Q: What does PET-OMat-S (machine-learned potential) give for a neutral hafnium vacancy defect (VHf) in HfNi3Ge2 [P63/mmc] (36-atom cell, from the pure elements)?
A: The ΔE_f is 2.8 eV.

Q: What does r2SCAN+rVV10 give for a neutral nitrogen vacancy defect (VN) (next to 3 Nb and 2 Ta) in TaNbN2 [P321] (36-atom cell, from the pure elements)?
A: The ΔE_f is 3.7 eV.

Q: What does PBEsol give for a neutral vanadium vacancy defect (Va_{V}) in TaVRh6 [P4/mmm] (32-atom cell, from the pure elements)?
A: The ΔE_f is 3.6 eV.

Q: What does LDA give for a neutral oxygen vacancy defect (VO) in Ba3SbO6 [R-3] (30-atom cell, from the pure elements) (remark: doubtful: it includes the strain energy of another functional's geometry)?
A: The ΔE_f is -0.2 eV.

Task: estimate the HSE06 result for a neutral phosphorus-on-iron antisite defect (PFe) in filled skutterudite ThFe4P12 (34-atom cell, from the pure elements) (remark: doubtful: it includes the strain energy of another functional's geometry).
Answer: ΔE_f 4.4 eV

Q: What does PBEsol give for a neutral ruthenium-on-cobalt antisite defect (RuCo) in MgRuCoSi [F-43m] (32-atom cell, from the pure elements)?
A: The ΔE_f is 0.2 eV.

Task: estimate the r2SCAN result for a neutral niobium vacancy defect (VNb) in NbNi4Al5 [P4/mmm] (40-atom cell, from the pure elements).
Answer: ΔE_f 1.9 eV

Q: What does BEEF-vdW give for a neutral Co vacancy in Mo6CoPt [P4/mmm] (32-atom cell, from the pure elements) (remark: doubtful: it includes the strain energy of another functional's geometry)?
A: The ΔE_f is 2.5 eV.

Q: What does SevenNet-0 (machine-learned potential) give for a neutral nickel-on-phosphorus antisite defect (NiP) in SrNi6P2 [P4/mmm] (36-atom cell, from the pure elements)?
A: The ΔE_f is 2.6 eV.

Q: What does r2SCAN give for the neutral carbon interstitial (C_{i}) in PtAu3 [Pmm2] (32-atom cell, Pt-rich)?
A: The ΔE_f is 2.6 eV.

Task: estimate the r2SCAN result for a neutral yttrium-on-gold antisite defect (YAu) (next to 4 Al, 5 Au and 1 Y) in YAu8Al4 [P-1] (26-atom cell, from the pure elements).
Answer: ΔE_f -1.6 eV

Q: What does r2SCAN give for a neutral yttrium-on-lanthanum antisite defect (YLa) in MgLa2YO [P4/mmm] (30-atom cell, from the pure elements)?
A: The ΔE_f is 0.0 eV.

Q: What does optB88-vdW give for the neutral lanthanum self-interstitial (La_{i}) in LaPt3Al2 [Cmcm] (24-atom cell, from the pure elements) (remark: doubtful: it includes the strain energy of another functional's geometry)?
A: The ΔE_f is 2.9 eV.

Task: estimate the MACE-MPA-0 (machine-learned potential) result for a neutral Ni-on-Si antisite (next to 2 Co, 5 Ni and 6 Si) in CoNi3Si4 [R3] (32-atom cell, from the pure elements).
Answer: ΔE_f -0.2 eV

Task: estimate the BEEF-vdW result for a neutral niobium vacancy defect (VNb) (site 1 of 4) in Ti2Nb4CN5 [P1] (36-atom cell, from the pure elements) (remark: doubtful: it includes the strain energy of another functional's geometry).
Answer: ΔE_f 1.2 eV

Task: estimate the SCAN+rVV10 result for a neutral hafnium-on-zirconium antisite defect (HfZr) in HfZrGe2As2 [P4mm] (24-atom cell, from the pure elements) (remark: doubtful: it includes the strain energy of another functional's geometry).
Answer: ΔE_f 0.4 eV

Task: estimate the PBEsol result for a neutral scandium vacancy defect (VSc) in ScZrNi2 [Fm-3m] (32-atom cell, from the pure elements) (remark: doubtful).
Answer: ΔE_f 2.4 eV

Task: estimate the r2SCAN result for a neutral palladium vacancy defect (VPd) in NbPdCu4 [F-43m] (24-atom cell, from the pure elements).
Answer: ΔE_f 3.1 eV

Q: What does r2SCAN+SOC give for the neutral hydrogen interstitial (H_{i}) in Ca4HfNb3N8 [R-3m] (32-atom cell, from the pure elements) (remark: doubtful: it includes the strain energy of another functional's geometry)?
A: The ΔE_f is 1.1 eV.

Task: estimate the SevenNet-l3i5 (machine-learned potential) result for a neutral strontium vacancy defect (VSr) in Sr2Au6Zn3 [R-3c] (44-atom cell, from the pure elements).
Answer: ΔE_f 2.9 eV

Task: estimate the PET-OMat-S (machine-learned potential) result for a neutral Sc vacancy (14-fold site) in Sc9Al3N2 [P-3m1] (28-atom cell, from the pure elements).
Answer: ΔE_f 2.6 eV

Q: What does LDA give for a neutral B interstitial in TaWSi4 [C2/m] (36-atom cell, from the pure elements) (remark: doubtful: it includes the strain energy of another functional's geometry)?
A: The ΔE_f is 0.5 eV.

Task: estimate the BEEF-vdW result for a neutral magnesium-on-palladium antisite defect (MgPd) (5-fold site) in Sr2MgPd3Ge4 [P-4m2] (30-atom cell, from the pure elements) (remark: doubtful: it includes the strain energy of another functional's geometry).
Answer: ΔE_f 1.2 eV

Q: What does HSE06 give for a neutral Ga interstitial in GaBAs2 [I-42d] (64-atom cell, from the pure elements) (remark: doubtful: it includes the strain energy of another functional's geometry)?
A: The ΔE_f is 5.3 eV.